{"compound": "amorphous InGaZnO4 (cooled at 3 K/ps)", "system": "In atom (bonded to 5 O; 3.68 Å from the defect) at interstitial H (charge -1; as H on metal; nearest metals Ga at 1.6 Å, Zn at 2.0 Å, Zn at 2.4 Å, Ga at 3.1 Å and Zn at 3.1 Å)", "method": "r²SCAN", "remark": "not checked against measurements; a learned potential made the glass; usually not the lowest form at this charge; without the cell's charged background, about 0.2 eV higher per unit of positive charge; with the core hole its sign may differ", "In 1s XPS binding energy shift (initial-state approximation) referenced to the mean of all In sites in the defect-free film [eV]": 0.56, "initial-state In 1s core-level binding energy shift relative to the same atom in the defect-free structure [eV]": 0.07}